First-principles data

Q: What does GGA-PBEsol give for a 2D sheet of ordered Hf0.5Zr0.25Ti0.25S2?
A: The ΔE_mix vs. isostructural 2D Hf3TiS8 and 2D Zr3TiS8 is 0.482 meV/atom.